At the PET-OMat-S (machine-learned potential) level, RbLiTe in P4/nmm, No. 129 shows an average volume per atom of 33.0 A^3/atom.

According to PBEsol, Y2AgAuS4 in Pm has an average volume per atom of 22.5 A^3/atom.

At the GAM level, Sr$_{3}$Zn$_{2}$P$_{4}$ in C2/m, No. 12 shows an average volume per atom of 23.4 A^3/atom.

According to vdW-DF2, LaAgOSe in P4/nmm, No. 129 (-1% strain applied along the [001] axis) has an average volume per atom of 22.1 A^3/atom.

According to r²SCAN, MgCuF$_{4}$ in P2$_{1}$/c, No. 14 has an average volume per atom of 11.1 A^3/atom.

At the PET-MAD-S 1.6 (machine-learned potential) level, LuPdCuSn in F-43m, No. 216 shows an average volume per atom of 17.9 A^3/atom.

According to SevenNet-l3i5 (machine-learned potential), MoCo$_{5}$RhGa in Pmmm, No. 47 has an average volume per atom of 12.2 A^3/atom.

At the r²SCAN+rVV10 level, CoPt$_{3}$Al$_{4}$ in R3, No. 146 (at p = 4.5 GPa) shows an average volume per atom of 13.5 A^3/atom.